Computed values

DFT (r2SCAN) gives the tungsten aluminum sulfide WAlS4 (Cmmm) an E_form of -0.69 eV atom⁻¹.
SevenNet-l3i5 (machine-learned potential) gives the Pd-Au compound PdAu2 (C2/m) an average volume per atom of 17.2 Å³ per atom.